First-principles data

- OH-covered m-HfO<sub>2</sub>(-111) (terminal hydroxyls: 2.3 nm⁻², bridging hydroxyls: 2.3 nm⁻²), tetrakis(dimethylamido)hafnium adsorbed on a full inhibitor layer of (dimethylamino)trimethylsilane (bound by SiMe3(NMe2) + H* → SiC3H9* + C2H7N; 3.1 per nm²), less one molecule per cell,, 1.31 nm² cell, gas at 10 Pa: transition-state theory on ωB97M-V//r2SCAN+rVV10 (remark: not checked against measurements; the reference layer relaxed to a lower form; with estimated vibrations) lg θ<sub>eq</sub> for molecular adsorption at 250 °C, with no reactions considered -8.1
- clean TiN(100), reaction Mo(MeCp)(CO)2(NO) → O* + C8H7MoNO2* (Mo(MeCp)(CO)2(NO) = dicarbonyl(methylcyclopentadienyl)(nitrosyl)molybdenum) at a full inhibitor layer of aniline (bound by aniline → C6H6N* + ½ H2; 4.5 per nm²), less one molecule per cell,, 1.78 nm² cell, gas at 10 Pa: transition-state theory on optB88-vdW//r2SCAN+rVV10 (remark: not checked against measurements; from a constrained structure, not a true saddle; other bonds change too; the top may be a constrained point on the way into the layer; with estimated vibrations) log10 of the rate constant of the reverse reaction in s⁻¹ at 250 °C -13.7
- a-SiO<sub>2</sub> slab with 4.1 surface OH per nm², bis(ethylcyclopentadienyl)ruthenium adsorbed on a full inhibitor layer of phenylphosphonic acid (bound by PhPO3H2 + OH* → PC6H6O3* + H2O; 3.4 per nm²), less one molecule per cell,, 1.45 nm² cell, gas at 10 Pa: transition-state theory on rev-vdW-DF2//r2SCAN+rVV10 (remark: not checked against measurements; one patch of a glass that a learned potential made; the slab has a lower form; with estimated vibrations) lg θ<sub>eq</sub> for molecular adsorption at 250 °C, with no reactions considered -9.0
- clean copper (111) surface, tricarbonyl(trimethylenemethane)ruthenium adsorbed on a full inhibitor layer of butyltrihydroxysilane (bound by Si(nBu)(OH)3 → SiC4H11O3* + ½ H2; 5.4 per nm²), 1.48 nm² cell, gas at 10 Pa: transition-state theory on rev-vdW-DF2//r2SCAN+rVV10 (remark: not checked against measurements; the reference layer relaxed to a lower form; with estimated vibrations) lg θ<sub>eq</sub> for molecular adsorption at 250 °C, with no reactions considered -12.3
- bare Ru(0001), reaction [C8H17O3P]H* + Hf(NMe2)4 → [C8H17O3P]Hf(NMe2)3* + HNMe2 (Hf(NMe2)4 = tetrakis(dimethylamido)hafnium) at a full inhibitor layer of octylphosphonic acid (bound by OctPO3H2 → PC8H18O3* + ½ H2; 5.7 per nm²), less one molecule per cell,, 1.57 nm² cell: optB88-vdW//r2SCAN+rVV10 (remark: not checked against measurements; a lower path may exist; from a constrained structure, not a true saddle; the reference layer relaxed to a lower form) apparent barrier (transition state vs. separated reactants) 5.08 eV, transition-state energy relative to the adsorbed state 6.09 eV
- clean tungsten (110) surface, TaCl5 adsorbed on a full inhibitor layer of butanethiol (bound by BuSH → C4H9S* + ½ H2; 6.1 per nm²), less one molecule per cell,, 1.48 nm² cell: transition-state theory on rev-vdW-DF2//r2SCAN+rVV10 (remark: not checked against measurements; it binds more strongly between the inhibitors; rates may be too high at low temperature; the adsorbed precursor is ionized, so this holds only at about one per cell; the reference layer relaxed to a lower form; with estimated vibrations) activation energy for molecular desorption from the Arrhenius equation at 400 °C 0.71 eV, log10 of the first-order rate constant for molecular desorption in s⁻¹ at 250 °C 9.8, log10 of the first-order rate constant for molecular desorption in s⁻¹ at 400 °C 11.4, log10 of the first-order rate constant for molecular desorption in s⁻¹ at 550 °C 12.3